First-principles data

Al₃CoY₃Si₂ in P6̄2m, No. 189, shear strain of +1.5% between the [0001] and [11̄00] directions
functional: N12
density of states within about 0.2 eV of the Fermi level: 0.284 states/eV per atom
energy relative to the unstrained cell: 1.536 meV/atom
shear stress: 1.818 GPa

ZnC₂N₂S₂ in C2/c, No. 15
functional: DFT (LDA)
electron effective mass: 1.09 m_e

Ga₅CoZr in P4/mmm, No. 123, lattice fixed to that of LuCoGa₅
functional: mBEEF
density of states within about 0.2 eV of the Fermi level: 0.379 states/eV per atom

Ba2MnO3 in P-3m1, at 16 GPa
functional: LDA+U
largest spin moment on one atom: 4.645 μB